Task: estimate the scalar-relativistic PBE0 result for an isolated Si⁰–Ta⁰ atom pair (head-on approach along the lowest potential curve found, at the stated c.m. energy) (remark: not checked against measurements; lacks spin-orbit coupling, which matters here).
Answer: turning-point distance for a collision energy of 1 eV 1.763 angstrom, turning-point distance for a collision energy of 3 eV 1.687 angstrom, turning-point distance for a collision energy of 10 eV 1.523 angstrom, turning-point distance for a collision energy of 30 eV 1.299 angstrom and turning-point distance for a collision energy of 100 eV 1.035 angstrom

Q: What does HSE06 give for a molecule of O2 occupying an interstice in an amorphous oxide of In and Ga in the atomic ratio 2:1 (average over sites adjacent to voids) (remark: a learned potential made the glass; not checked against measurements, and a related check on crystals missed)?
A: The E_CBM - E(−2/0) is 0.61 eV, the E_CBM - E(−1/0) is 0.81 eV and the E_CBM - E(−2/−1) is 0.40 eV.

Q: What does HSE06 give for Fe substituting for S in free-standing monolayer 2H-WS2 (remark: a hybrid suits the metal reservoir poorly; not checked against measurements)?
A: The formation energy of the neutral defect with respect to body-centered cubic iron and α-sulfur is 3.79 eV.

Q: What does PBEsol give for Zn/Zr co-substituted wurtzite GaN with cation-site fractions of 8.33% Zn and 8.33% Zr (zero external stress, random alloy modelled by one Ga40Zn4Zr4N48 SQS) (remark: not checked against measurements)?
A: The a-axis lattice parameter is 3.227 angstrom and the lattice constant c is 5.202 angstrom.

Task: estimate the LDA result for 1L-WSe2 on 2L-MoSe2 (AbA BaB AbA stacking) (stacking listed bottom to top, anions in uppercase, layers strained to a common in-plane lattice constant) (remark: not checked against measurements).
Answer: absolute VBM position (referenced to the vacuum above) -5.181 eV and vacuum-aligned CBM (top-side vacuum reference) -4.240 eV

Q: What does r2SCAN give for an O atom (bonded to 1 In and 3 Zn; 3.09 Å from the defect) at an O vacancy holding two H (charge 0; as two H on metals; the missing O was bonded to 3 Zn; nearest metals Zn at 1.6 Å, Zn at 2.1 Å, Zn at 2.3 Å, Zn at 3.1 Å and In at 3.7 Å) in non-crystalline InGaZnO4 formed by cooling at 270 kelvin per picosecond (remark: not checked against measurements; a learned potential made the glass; with the core hole its sign may differ)?
A: The initial-state O 1s core-level binding energy shift relative to the O average in the defect-free film is -0.14 eV and the ΔEB(O 1s, initial state) with respect to the same site in the defect-free cell is 0.18 eV.

Q: What does r2SCAN on r2SCAN+rVV10 geometries give for one Cl2 molecule in low-k organosilicate glass (SiCOH) with a 1:3 CH3:Si ratio (Si30C10O55H30 supercell) (guest in the most stable position of one cell, its centre 2.39 Å from the nearest atom of the empty glass, nearest guest–host pair Cl–H at 2.69 Å) (remark: not checked against measurements; the glass is a bond-switching model)?
A: The energy of solution from the gas phase (negative if energetically favourable) is -0.13 eV.

Q: What does LDA give for polar orthorhombic (Pca21) Hf0.5Zr0.5O2 with La on 3.12% of the cation sites, Al on 3.12% of the cation sites and compensating vacancies on 1.56% of the O sites (stress-free, one quasi-random Hf15Zr15LaAlO63 cell, lowest unconstrained path found for polarization reversal in 32 formula units) (remark: not checked against measurements)?
A: The polarisation switching barrier is 30.9 meV per formula unit.